First-principles data

| crystal | space group | case | measured | functional | remark | static ε_r |
|---|---|---|---|---|---|---|
| LaLuCN2O2 | P3m1 | - | - | PBEsol | - | 13.1 |
| orthorhombic SrCdO2 | Pnma, orthorhombic | - | - | r2SCAN+D3(BJ)-ATM | doubtful | 14.3 |
| hexagonal BaCdOSe | P6_3mc, hexagonal | biaxial ε_∥ = +0.75%, (0001) plane | - | LDA | - | 11.6 |
| t-lanthanum vanadate | - | 4.5 GPa | - | PBEsol | - | 11.6 |
| tetragonal B2PAs | I-42d, tetragonal | -4.5% strain along the [110] axis, no transverse cell relaxation | - | r2SCAN | doubtful | 9.2 |
| rhombohedral SrPdH6 | R-3m, rhombohedral | uniaxial strain ∥ [0001]: -1.5% | - | PBEsol | - | 14.0 |
| tetragonal RbCsAg4P2 | I-4m2, tetragonal | - | - | PBEsol | doubtful | 13.7 |
| Ca2LaNbO6 | R3 | +1% biaxial strain in the (0001) plane | unstrained Ca2LaNbO6 (P21/c): static permittivity = 20.6 (ceramic, at 9.4 GHz) | PBEsol | - | 22.8 |
| K2Bi2O5 | P1 | - | - | PBEsol | - | 10.9 |
| trigonal Sr3SSe2 | P-3m1, trigonal | 2 GPa | - | PBEsol | - | 10.9 |
| LT-TiPtGe | - | biaxial ε_∥ = +3%, (110) plane | - | PBEsol | - | 25.6 |
| hexagonal BaCaOS | P6_3mc, hexagonal | - | - | PBEsol | - | 10.0 |
| trigonal La3LuO6 | P3m1, trigonal | uniaxial strain ∥ [0001]: +2.4% | - | PBEsol | - | 25.6 |
| rhombohedral Sc2ZnSnO6 | R3, rhombohedral | +2% strain along the [0001] axis, no transverse cell relaxation | - | r2SCAN | - | 18.6 |
| SrPtTeO6 | P312 | -1.5% biaxial strain in the (0001) plane | - | r2SCAN+D3(BJ) | - | 8.4 |
| beta-Y2Si2O7 | C2/m | +1.5% biaxial strain in the (100) plane, other dimensions held | - | r2SCAN | - | 8.9 |
| cubic Ba2AuP | Fm-3m, cubic | biaxial ε_∥ = -1.5%, (111) plane | - | PBEsol | doubtful | 37.8 |
| triclinic Ba6In4AsP7 | P1, triclinic | - | - | r2SCAN | - | 18.8 |
| trigonal La3LuS6 | P3m1, trigonal | - | - | PBEsol | - | 19.9 |
| Zn3AsBr3 | Pm | - | - | PBEsol | doubtful | 9.0 |
| wurtz-stannite Ag2CdSiS4 | - | biaxial ε_∥ = -2.4%, (010) plane | - | r2SCAN | - | 8.7 |
| rhombohedral K3Ag3P2 | R-3m, rhombohedral | at the lattice parameters of K3Ag3As2 | - | PBEsol | doubtful | 15.6 |
| anticotunnite lithia | - | uniaxial strain ∥ [010]: +1% | unstrained Li2O (Fm-3m): static permittivity = 8.8 (polycrystal, 298 K) | r2SCAN | - | 13.3 |
| ZnIn2SnO6 | R-3 | - | - | PBEsol | doubtful | 14.0 |